Calculated properties

PdTe2Se3 (Pm) by DFT-r2SCAN => average Te nearest-neighbor distance 2.688 Å, average Se nearest-neighbor distance 2.565 Å
Bi4Te3S3 (Pmn21) by r2SCAN+D3(BJ) => average Te nearest-neighbor distance 2.953 Å
Ag2AlBTeSe3 (P1) by DFT-PBEsol => average Te nearest-neighbor distance 2.278 Å
HfTe3 (P21/m) by r2SCAN+D3(BJ) => average Te nearest-neighbor distance 2.852 Å
Ag2GaBTeSe3 (P1) by DFT-PBEsol => average Te nearest-neighbor distance 2.283 Å